* TaNi6Cu (space group No. 187): HSE06 calculated bandgap energy 0.00 eV
* Al5AsSb4 (space group No. 160): HSE06 (remark: doubtful: it includes the strain energy of another functional's geometry) heat of formation -0.33 eV atom⁻¹
* ScHfZr2 (space group No. 65): PET-MAD-S 1.6 (machine-learned potential) heat of formation 0.05 eV atom⁻¹
* LaLuV2O8 (space group I-4m2), -0.5% biaxial strain in the (001) plane: r²SCAN lattice constant a 7.211 Å, lattice constant c 6.394 Å, crystallographic density D_x 5.431 g cm⁻³, average nearest-neighbor distance ⟨d_NN⟩ 1.815 Å, distance from lanthanum to the closest atom in its first coordination shell 2.382 Å, longest La–neighbour distance in the first coordination sphere 2.544 Å
* LaSeF (lanthanum fluoride selenide) (space group No. 166): WC m_e* 0.91 m_e
* Hg3ZnSTe3 (space group No. 160): WC (remark: doubtful: it includes the strain energy of another functional's geometry) heat of formation -0.18 eV atom⁻¹
* Sc3SiN (space group No. 127): MACE-MPA-0 (machine-learned potential) heat of formation -1.19 eV atom⁻¹
* In2Ga2AlN5 (space group No. 160): PET-OMat-S (machine-learned potential) minimum optical phonon frequency ω_min at the Γ point (imaginary modes negative) 62.20 cm⁻¹
* Ag5Sn (space group No. 155): PBEsol electronic density of states near the Fermi level (within about 0.2 eV) 0.268 states/eV per atom, Hill shear modulus 27.17 GPa, polycrystalline Young's modulus (Hill) 75.22 GPa, second-order elastic constant C11 140.7 GPa, second-order elastic constant C12 101.0 GPa, second-order elastic constant C13 80.33 GPa
* MnGaGe (space group No. 129): LDA electronic density of states near the Fermi level (within about 0.2 eV) 0.649 states/eV per atom, spin polarization near the Fermi level -16.33 %, maximum spin magnetic moment on a single atom 2.162 Bohr magnetons; vs measured: ordered moment 1.66 μB (Cu2Sb type, for Mn, M(I) site)
* SnTe (tin(II) telluride) (space group No. 62), (100)-plane biaxial strain: -2%: rVV10 minimum optical phonon frequency ω_min at the Γ point (imaginary modes negative) 11.83 cm⁻¹
* W2N (ditungsten nitride) (space group No. 194), (0001)-plane biaxial strain: +1.6%: PET-OMAD-S (machine-learned potential) (remark: without LO-TO splitting) highest-frequency Γ mode without LO–TO splitting 575 cm⁻¹